Computed values

## H-covered Ge(111), reaction GaCl3(g) + H* → GaCl2* + HCl(g) (exchange with a surface group; the two bonds swap partners) at a surface Ge atom, 1.25 nm² cell
HSE06-D3(BJ)//r2SCAN+rVV10 results
remark: not checked against measurements
surface reaction barrier from the adsorbed reactant, E_act: 1.20 eV
ETS − E(separated reactants): 0.36 eV
reverse barrier from the adsorbed products: 0.91 eV

## OH-terminated α-cristobalite SiO2(101) with 4.9 OH nm⁻² as single silanols, reaction O-Hf(OiPr)3* → O-Hf(OH)(OiPr)2* + MeCH=CH2 (alkene elimination; following O-H* + Hf(OiPr)4 → O-Hf(OiPr)3* + iPrOH; the grafted Hf is bonded to one O and one OH of the surface), 1.63 nm² supercell
HSE06-D3(BJ)//r2SCAN+rVV10 with a ωB97M-V cluster correction results
remark: not checked against measurements
Ea: 1.84 eV
reverse barrier from the adsorbed products: 1.40 eV

## H-terminated Si(111), reaction Si(SiH3)4(g) + H* → Si(SiH3)3* + SiH4(g) (exchange with a surface group; the two bonds swap partners) at a surface Si atom, 1.15 nm² surface cell
RPBE//r2SCAN+rVV10 results
remark: not checked against measurements
surface reaction barrier from the adsorbed reactant, E_act: 3.40 eV
ETS − E(separated reactants): 3.68 eV
ΔE‡_rev, largest rise from a minimum to a saddle: 3.02 eV
max(Ej − Ei) over all states i and later states j of the reaction path, including the desorbed state: 3.68 eV